{"compound": "orthorhombic NaAlZrO4", "space_group": "Pnma, #62", "method": "HSE06", "magnetic moment [μ_B/atom]": 0.00}
{"compound": "germanium-II", "method": "r2SCAN", "formation energy per atom [eV per atom]": 0.36}
{"compound": "Ba2CuIrO6", "space_group": "I4/m", "method": "r²SCAN+U", "ρ_calc [g/cm^3]": 7.82, "decomposition energy ΔEd (compound minus competing phases) [meV per atom]": 9}
{"compound": "monoclinic CdHfTa2O8", "space_group": "C2/c, #15", "method": "HSE06", "average volume per atom [Å^3/atom]": 12.3}
{"compound": "trigonal Ac2TeS2", "space_group": "P-3m1, #164", "method": "r²SCAN+rVV10", "average volume per atom [Å^3/atom]": 33.1}
{"compound": "monoclinic GeSb2O7", "space_group": "C2/c, #15", "method": "r2SCAN", "compression modulus [GPa]": 170}
{"compound": "tetragonal Zn3BeO4", "space_group": "I-42m, #121", "method": "a fit to the RPA's screening (on r²SCAN's bands)", "range-separation parameter of the model dielectric function [Å⁻¹]": 1.45}
{"compound": "rhombohedral As7P", "space_group": "R3m, #160", "method": "r²SCAN+D4", "ρ_calc [g/cm^3]": 5.34, "decomposition energy ΔEd (compound minus competing phases) [meV per atom]": 22, "N(EF) [per eV per atom]": 0.11}
{"compound": "Cu2As2O7", "space_group": "C2/c", "system": "(010) surface", "method": "r²SCAN+U", "surface formation energy [J/m²]": 0.73}
{"compound": "Li4SrO", "space_group": "Pmmm", "system": "(101) surface", "method": "r2SCAN", "surface formation energy [J/m²]": 0.40}
{"compound": "LiY2AgTe4", "space_group": "P21", "method": "r²SCAN+rVV10", "formation energy per atom [eV per atom]": -1.28}
{"compound": "orthorhombic BaHo2Te4", "space_group": "Pnma, #62", "method": "r²SCAN+rVV10", "formation energy per atom [eV per atom]": -1.83}